First-principles data

## LiZnGa (P-6m2), wavelength: 300, thickness: 10
PBEsol results
least plasma energy over polarisations: 6.25 eV
reflectance at 300 nm: 81 %
plasmonic quality −ε1/ε2 at 300 nm: 2.40
lightness L*: 86
redness a*: 1
yellowness b*: -5

## cubic CaLuRh4 (F-43m), wavelength: 633, thickness: 10
PBEsol results
least plasma energy over polarisations: 4.52 eV
reflectance at 633 nm: 74 %
plasmonic quality −ε1/ε2 at 633 nm: 0.87
lightness L*: 85
redness a*: 3
yellowness b*: 7

## BaSrZn (I4mm), wavelength: 633, thickness: 10
PBE results
least plasma energy over polarisations: 3.21 eV
reflectance at 633 nm: 68 %
plasmonic quality −ε1/ε2 at 633 nm: 1.14
lightness L*: 81
redness a*: 6
yellowness b*: 4

## trigonal Cu2H (P-3m1)
r2SCAN results
least plasma energy over polarisations: 6.00 eV
share of sunlight that a flat surface absorbs: 38 %
ratio of the second-greatest to the greatest of the three principal plasma energies: 0.74